Calculated properties

CuNi$_{4}$Co$_{3}$(104) surface (P4/mmm, No. 123); DFT-r2SCAN; work function Φ 5.0 eV
Ti2N2Se (P63/mmc); DFT-r2SCAN; D$_{calc}$ 5.27 g/cc; energy above the convex hull of competing phases 73 meV/atom; cohesive energy E$_{c}$ 5.81 eV/atom; DOS at the Fermi level 0.08 per eV per atom